{"formula": "NbMoS₄", "sg": "P3̄m1, #164", "xc": "HSE06 hybrid DFT", "calculated electronic band gap [eV]": 0.0}
{"formula": "BaTiSe3", "sg": "P3m1", "xc": "DFT (PBEsol)", "formation energy from the elements [eV/atom]": -1.2}